Calculated properties

formula  space group  case  method  remark  result
GaAlNAs  P222_1  (010) biaxial strain, ε = -1%  HSE06  -  calculated band gap 0.0 eV
RhCu2Al2  P3m1  -  LDA  -  energy of formation -0.3 eV per atom
ordered BaMg0.5Cd0.5ZnSe3  C2/m  -  PBEsol  -  shear modulus (Hill average) 15.08 GPa; Young's modulus (Hill average) 39.11 GPa; Poisson's ratio (Hill average) 0.296; longitudinal speed of sound in a polycrystal 3.040 km/s; transverse speed of sound in a polycrystal 1.636 km/s
SrTiPt2Ga  I-4m2  -  HISS  -  lowest optical phonon at the zone centre (negative if imaginary) 96.45 cm⁻¹
Hf2TiPt9  P-3m1  -2.25% biaxial strain in the (0001) plane  PBEsol  -  lowest optical phonon at the zone centre (negative if imaginary) 76.30 cm⁻¹
Sc6Ir3Cu2Ag  Immm  -  PET-OMat-S (machine-learned potential)  -  transverse speed of sound in a polycrystal 2.282 km/s; elastic Debye temperature 294.1 K
LaZn2P2  I4/mmm  on the lattice of LaCu2P2  HSE06  -  calculated band gap 0.0 eV
GeSiCSn  P3m1  at 15 gigapascals  r2SCAN  -  density of states within about 0.2 eV of the Fermi level 0.023 states/eV per atom
V4MoAl  P4/mmm  -  WC  -  density of states within about 0.4 eV of the Fermi level 0.987 states/eV per atom
Hf3N2O3  Cmcm  -  r2SCAN  -  lowest optical phonon at the zone centre (negative if imaginary) 87.64 cm⁻¹; mean lattice thermal conductivity at 300 K 16.10 W/(m K); mean lattice thermal conductivity at 300 K with a single isotope of each element 16.16 W/(m K)
InGaZnO4 (IGZO)  R3m  (0001) biaxial strain, ε = -3%  r2SCAN  -  strain normal to the (0001) plane 2.791 %
Si2S3  R-3m  on the lattice of Ge2S3  r2SCAN+rVV10  -  mean distance to the nearest neighbour 2.400 Å; mean distance from the Si site to its 6 nearest neighbours 2.447 Å
Cu2CdGeTeSSe2  Cm  -  r2SCAN  -  highest zone-centre vibration of the computed cell 331.1 cm⁻¹; energy of mixing from Cu2CdGeS2Se2 and Cu2CdGeTe2Se2 in the Fmm2 structure 2.019 meV/atom
RbHS (rubidium hydrosulfide)  R3m  at 3 gigapascals  HSE06  -  calculated band gap 4.6 eV
ScZn3InO6  R3m  -  r2SCAN  -  volume 12 Å³ per atom
Mg3Au2Zn  Cmmm  -  AM05  -  density of states within about 0.2 eV of the Fermi level 0.286 states/eV per atom
Ni5Au  P4/mmm  -  PBEsol  -  density of states within about 0.2 eV of the Fermi level 1.588 states/eV per atom; spin polarisation near the Fermi level -75.90 %; shear modulus (Hill average) 78.65 GPa; Young's modulus (Hill average) 210.2 GPa; elastic constant C11 331.1 GPa; elastic constant C12 142.3 GPa
Ti3Ni2Ga  P4/mmm  -  MACE-MPA-0 (machine-learned potential)  -  bulk modulus 128 GPa
ordered Sc0.5In0.5N  P-4m2  uniaxially strained by +1.5% along [001], zero transverse strain  r2SCAN  -  mean distance to the nearest neighbour 2.133 Å; shortest distance from N to its first shell of neighbours 2.116 Å; longest distance from N to its first shell of neighbours 2.186 Å
Ru5Ni  P-6m2  on the lattice of Ru5Pt  HSE06  -  calculated band gap 0.0 eV
Zr3In2Ga  P4/mmm  -  r2SCAN  -  resistivity times mean free path, ρλ (along c) 41.03 10⁻¹⁶ Ω m²
TiPtAu2  P4/mmm  -  r2SCAN  doubtful: two programs disagree under PBEsol  resistivity times mean free path, ρλ (along c) 13.55 10⁻¹⁶ Ω m²
LiInSSe  I212121  -  HSE06  -  volume 24 Å³ per atom
Ga6AlP3Sb4  R3m  -  PET-OMAD-S (machine-learned potential)  -  elastic constant C44 26.99 GPa; Poisson's ratio (Hill average) 0.282; Vickers hardness (empirical estimate) 4.533 GPa; longitudinal speed of sound in a polycrystal 4.489 km/s; transverse speed of sound in a polycrystal 2.474 km/s; elastic Debye temperature 281.5 K